CaPd6Au2 (P42/mnm) by r2SCAN → unscreened Drude plasma frequency ħω_p 3.73 eV, smallest eigenvalue of the unscreened plasma frequency tensor 3.65 eV, Q_LSP (−ε′/ε″) at 633 nm 0.33, solar energy absorption of an opaque layer 38 %, visible light transmittance of a 10 nm film 29 %, width of the hyperbolic region 0.00 eV